PBEsol gives the point defect P$_{N}$ (site 2 of 3) in Ti$_{6}$V$_{2}$CN$_{3}$ (Cm) (11.1% P) a density of electronic states g(E) within roughly 0.4 eV on either side of the Fermi level of 0.654 states/eV per atom.